Calculated properties

We ran r²SCAN on cubic magnesium aluminium oxide (Fd-3m, No. 227) (spinel structure, tensile strain along [111], other stress components free to relax) and found that its stiffness of the softest long-wavelength acoustic wave (at 17.5% tensile strain) is 10.3 GPa. We ran r²SCAN on cubic cobalt monoaluminide (Pm-3m, No. 221) (compression ∥ [111], all other σij = 0) and found that its stiffness of the softest long-wavelength acoustic wave (at 12% compressive strain) is 77.6 GPa. We ran r²SCAN on cubic zinc(II) sulfide (F-43m, No. 216) (under [111] uniaxial tensile stress) and found that its stiffness of the softest long-wavelength acoustic wave (at 12.5% tensile strain) is 14.7 GPa.